Relaxed structures from a DFT study of gaseous Co(vtms)(CO)(NO); name: carbonyl(nitrosyl)(vinyltrimethylsilane)cobalt

They can include metastable forms and fragments. An ion may have rearranged or come apart. Learned potentials proposed many of the starting structures.

The neutral form of Co(vtms)(CO)(NO) (6 C, 1 Co, 12 H, 1 N, 2 O and 1 Si atoms, singlet), relaxed in ωB97X-D3(BJ):
23
pbc="F F F"
Co -0.295 1.828 -1.062
C 0.258 0.138 -2.149
C 0.889 0.179 -0.906
Si 0.271 -0.763 0.592
C -1.602 -0.703 0.626
C 0.987 -0.008 2.144
C 0.828 -2.546 0.448
H -0.644 -0.467 -2.303
H 0.774 0.434 -3.069
H 1.92 0.56 -0.877
H -2.041 -1.115 -0.297
H -1.969 0.329 0.747
H -1.988 -1.299 1.469
H 0.698 -0.599 3.028
H 2.088 0.008 2.1
H 0.639 1.024 2.296
H 0.484 -3.14 1.31
H 0.429 -3.011 -0.467
H 1.927 -2.616 0.408
C -1.402 2.464 -2.362
O -2.099 2.907 -3.147
N -0.118 2.832 0.282
O -0.034 3.564 1.188

The cation of Co(vtms)(CO)(NO) (6 C, 1 Co, 12 H, 1 N, 2 O and 1 Si atoms, charge +1, doublet), relaxed in ωB97X-D3(BJ):
23
pbc="F F F"
Co -0.754 0.853 1.34
C 1.557 0.846 1.363
C 1.039 0.914 0.101
Si 0.255 -0.577 -0.772
C 1.458 -1.982 -0.867
C -1.188 -1.198 0.346
C -0.428 -0.032 -2.406
H 2.043 1.703 1.844
H 1.638 -0.11 1.899
H 1.134 1.866 -0.436
H 1.846 -2.257 0.126
H 0.983 -2.874 -1.306
H 2.316 -1.709 -1.502
H -0.862 -1.771 1.228
H -1.672 -1.928 -0.326
H -2.068 -0.563 0.616
H -0.917 -0.872 -2.922
H -1.167 0.778 -2.308
H 0.383 0.33 -3.057
C -1.665 2.214 0.317
O -2.155 3.048 -0.259
N -0.847 1.282 3.069
O -0.931 2.04 3.915

The anion of Co(vtms)(CO)(NO) (6 C, 1 Co, 12 H, 1 N, 2 O and 1 Si atoms, charge -1, doublet), relaxed in ωB97X-D3(BJ):
23
pbc="F F F"
Co 0.149 2.025 -0.891
C 0.214 0.471 -2.209
C 0.892 0.127 -1.005
Si 0.132 -0.789 0.392
C -1.671 -1.213 0.055
C 0.255 0.134 2.026
C 1.028 -2.44 0.669
H -0.773 0.048 -2.43
H 0.793 0.737 -3.104
H 1.987 0.224 -1.005
H -1.765 -1.823 -0.859
H -2.284 -0.309 -0.073
H -2.086 -1.795 0.895
H -0.089 -0.489 2.871
H 1.299 0.434 2.217
H -0.345 1.056 1.989
H 0.599 -3.002 1.518
H 0.965 -3.075 -0.231
H 2.097 -2.269 0.884
C -1.589 2.237 -0.915
O -2.752 2.327 -0.918
N 1.222 3.233 -0.237
O 1.723 4.15 0.36

The neutral form of Co(vtms)(NO) (5 C, 1 Co, 12 H, 1 N, 1 O and 1 Si atoms, singlet), relaxed in ωB97X-D3(BJ):
21
pbc="F F F"
Co -0.961 -1.163 1.86
C -1.563 0.767 1.646
C -0.22 0.612 1.264
Si 0.367 0.367 -0.502
C 0.865 2.03 -1.204
C -1.028 -0.359 -1.516
C 1.841 -0.783 -0.487
H -1.834 1.206 2.615
H -2.362 0.775 0.894
H 0.545 0.894 2.003
H 1.673 2.486 -0.609
H 0.013 2.729 -1.208
H 1.226 1.926 -2.239
H -0.706 -0.491 -2.562
H -1.912 0.299 -1.523
H -1.337 -1.345 -1.134
H 2.643 -0.385 0.155
H 1.566 -1.779 -0.108
H 2.253 -0.903 -1.502
N -0.62 -2.858 2.027
O -0.449 -4.025 2.132

The cation of Co(vtms)(NO) (5 C, 1 Co, 12 H, 1 N, 1 O and 1 Si atoms, charge +1, doublet), relaxed in ωB97X-D3(BJ):
21
pbc="F F F"
Co -1.064 -1.303 1.069
C -0.754 0.706 2.065
C 0.348 0.238 1.404
Si 0.626 0.364 -0.47
C -0.368 1.765 -1.167
C -0.106 -1.283 -1.093
C 2.438 0.419 -0.836
H -0.86 0.623 3.154
H -1.523 1.3 1.555
H 1.127 -0.24 2.02
H -0.026 2.73 -0.76
H -1.445 1.667 -0.955
H -0.25 1.804 -2.261
H 0.055 -1.303 -2.184
H -1.215 -1.405 -1.036
H 0.388 -2.199 -0.716
H 2.887 1.34 -0.434
H 2.97 -0.44 -0.398
H 2.612 0.407 -1.924
N -2.474 -2.268 1.351
O -3.367 -2.923 1.616

The anion of Co(vtms)(NO) (5 C, 1 Co, 12 H, 1 N, 1 O and 1 Si atoms, charge -1, doublet), relaxed in ωB97X-D3(BJ):
21
pbc="F F F"
Co -0.912 -1.138 1.896
C -1.6 0.744 1.727
C -0.216 0.658 1.321
Si 0.346 0.369 -0.395
C 0.867 1.977 -1.271
C -1.003 -0.386 -1.468
C 1.864 -0.744 -0.435
H -1.856 1.243 2.673
H -2.393 0.821 0.969
H 0.544 1.017 2.034
H 1.686 2.471 -0.721
H 0.021 2.683 -1.314
H 1.213 1.79 -2.303
H -0.656 -0.501 -2.51
H -1.902 0.252 -1.477
H -1.294 -1.373 -1.077
H 2.664 -0.327 0.201
H 1.609 -1.741 -0.044
H 2.263 -0.851 -1.459
N -0.695 -2.882 1.874
O -0.55 -4.082 1.78

The neutral form of Co(vtms)(CO) (6 C, 1 Co, 12 H, 1 O and 1 Si atoms, doublet), relaxed in ωB97X-D3(BJ):
21
pbc="F F F"
Co -1.359 0.225 1.356
C 0.334 1.176 1.956
C 0.622 -0.063 1.355
Si 0.544 -0.364 -0.466
C -1.161 -1.169 -0.713
C 1.832 -1.571 -1.082
C 0.616 1.233 -1.434
H 0.416 1.307 3.041
H 0.381 2.111 1.386
H 0.864 -0.906 2.021
H -1.143 -2.215 -0.37
H -1.441 -1.163 -1.779
H -2.055 -0.685 -0.235
H 2.843 -1.14 -0.995
H 1.812 -2.504 -0.496
H 1.662 -1.831 -2.14
H 1.571 1.754 -1.261
H 0.528 1.037 -2.515
H -0.2 1.915 -1.147
C -2.862 1.113 1.657
O -3.803 1.739 1.862

The cation of Co(vtms)(CO) (6 C, 1 Co, 12 H, 1 O and 1 Si atoms, charge +1, triplet), relaxed in ωB97X-D3(BJ):
21
pbc="F F F"
Co -1.201 0.481 1.674
C 0.909 1.14 1.83
C 0.855 -0.08 1.218
Si 0.479 -0.328 -0.631
C -1.409 -0.431 -0.661
C 1.238 -1.915 -1.208
C 1.03 1.174 -1.573
H 1.173 1.253 2.889
H 0.836 2.073 1.251
H 1.067 -0.958 1.849
H -1.825 -1.302 -0.123
H -1.753 -0.529 -1.704
H -1.928 0.499 -0.328
H 2.337 -1.871 -1.14
H 0.894 -2.773 -0.61
H 0.976 -2.107 -2.26
H 2.118 1.318 -1.486
H 0.794 1.051 -2.642
H 0.534 2.097 -1.233
C -3.03 0.572 2.266
O -4.094 0.634 2.623

The anion of Co(vtms)(CO) (6 C, 1 Co, 12 H, 1 O and 1 Si atoms, charge -1, triplet), relaxed in ωB97X-D3(BJ):
21
pbc="F F F"
Co -1.089 -0.074 2.174
C -0.511 1.678 1.443
C 0.432 0.603 1.113
Si 0.503 -0.155 -0.541
C -1.212 -0.405 -1.286
C 1.384 -1.826 -0.504
C 1.454 0.893 -1.812
H -0.221 2.445 2.176
H -1.164 2.086 0.656
H 1.376 0.574 1.683
H -1.809 -1.089 -0.662
H -1.148 -0.819 -2.307
H -1.756 0.553 -1.337
H 2.395 -1.719 -0.075
H 0.827 -2.538 0.125
H 1.486 -2.253 -1.517
H 2.501 1.035 -1.493
H 1.462 0.43 -2.815
H 0.995 1.892 -1.898
C -2.485 -0.506 3.119
O -3.421 -0.806 3.759
